{"compound": "amorphous InGaZnO4", "system": "In atom (bonded to 6 O; 2.97 Å from the defect) at interstitial H (charge -1; as H on metal; nearest metals Ga at 1.8 Å, In at 2.0 Å, Ga at 2.9 Å, In at 2.9 Å and In at 3.0 Å)", "method": "LAK on r2SCAN geometries", "remark": "such values missed their lab check, which had only other elements; a learned potential made the glass; usually not the lowest form at this charge", "¹¹⁵In C_Q [MHz]": -132}